| formula | symmetry | method | ⟨mh*⟩ [m0] | observed |
|---|---|---|---|---|
| Bi₃SbO₇ | P1̄, No. 2 | r2SCAN, averaged at 300 K, over all directions | 3.37 | - |
| WZr₃N₆ | Ia3̄, No. 206 | r2SCAN, averaged at 300 K, over all directions | 0.64 | - |
| ZnBa₂Si₂O₇ | C2/c, No. 15 | r2SCAN+rVV10, averaged at 300 K | 3.41 | - |
| Ba3Y2O6 | I4/mmm | r2SCAN, averaged at 300 K, over all directions | 1.71 | - |
| ScLiGeO₄ | Pnma, No. 62 | r2SCAN+rVV10, averaged at 300 K | 2.45 | - |
| CdMgO₂ | R3̄m, No. 166 | r2SCAN, averaged at 300 K, over all directions | 1.34 | - |
| Ba2Sn3O8 | C2/m | r2SCAN, averaged at 300 K, over all directions | 2.70 | - |
| InSiS3 | P-31m | r2SCAN, averaged at 300 K, over all directions | 1.69 | - |
| Ni₃Ca₂O₈ | C2/m, No. 12 | r2SCAN+U+rVV10, without spin-orbit coupling, averaged at 300 K, over all directions | 2.96 | - |
| BeLiBO₃ | P1̄, No. 2 | r2SCAN+rVV10, averaged at 300 K | 5.32 | - |
| MgCN₂ | R3̄m, No. 166 | r2SCAN+rVV10, without spin-orbit coupling, averaged at 300 K, over all directions | 1.56 | - |
| wurtzite CdTe | P6₃mc, No. 186 | r2SCAN+rVV10, averaged at 300 K | 0.85 | CdTe (zincblende, F-43m): hole mass = 0.75 m_e |
| K2PbCr2O8 | R-3m | r2SCAN+rVV10, without spin-orbit coupling, averaged at 300 K, over all directions | 5.55 | - |
| Mo₂ZrO₈ | C2/c, No. 15 | r2SCAN+rVV10, averaged at 300 K | 3.48 | - |
| SnTi₃O₈ | Immm, No. 71 | r2SCAN, without spin-orbit coupling, averaged at 300 K, over all directions | 1.94 | - |
| FeHoO₃ perovskite | - | r2SCAN+rVV10, without spin-orbit coupling, averaged at 300 K, over all directions | 2.22 | - |
| CaGeSe₂ | Pm, No. 6 | r2SCAN+rVV10, without spin-orbit coupling, averaged at 300 K, over all directions | 0.36 | - |
| SrSiO₃ | Pm3̄m, No. 221 | r2SCAN, averaged at 300 K, over all directions | 1.58 | - |
| SnAg₂Te₂Se | Cmc2₁, No. 36 | r2SCAN+rVV10, averaged at 300 K | 1.19 | - |
| GaScO₃ | C2/m, No. 12 | r2SCAN, without spin-orbit coupling, averaged at 300 K, over all directions | 3.09 | - |
| K₂TeS₃ | P3̄, No. 147 | r2SCAN+rVV10, without spin-orbit coupling, averaged at 300 K, over all directions | 2.11 | - |
| Ga₂Sr₂O₅ | Ima2, No. 46 | r2SCAN+rVV10, averaged at 300 K | 1.31 | - |
| cubic In₂CdS₄ | - | r2SCAN+rVV10, averaged at 300 K | 1.44 | hole mass = 0.3 m_e |
| CdBa₂Se₃ | Pnma, No. 62 | r2SCAN+rVV10, averaged at 300 K | 1.18 | - |
| ZnMgK₂F₆ | Fm3̄m, No. 225 | r2SCAN+rVV10, averaged at 300 K | 9.10 | - |
| ZnLa₂O₄ | Pnma, No. 62 | r2SCAN, averaged at 300 K, over all directions | 2.80 | - |
| NbLi₂OF₅ | Cm, No. 8 | r2SCAN+rVV10, averaged at 300 K | 6.04 | - |
| Sm₃SbO₃ | C2/m, No. 12 | r2SCAN+rVV10, without spin-orbit coupling, averaged at 300 K, over all directions | 0.33 | - |
| BaB₂Se₆ | Cmce, No. 64 | r2SCAN, averaged at 300 K, over all directions | 0.78 | - |
| scheelite-type CaSeO₄ | - | r2SCAN, averaged at 300 K, over all directions | 7.58 | - |
| BeCd₃Se₄ | I4̄2m, No. 121 | r2SCAN+rVV10, without spin-orbit coupling, averaged at 300 K, over all directions | 0.71 | - |
| ZnCd₄S₅ | P6₃mc, No. 186 | r2SCAN, averaged at 300 K, over all directions | 1.33 | - |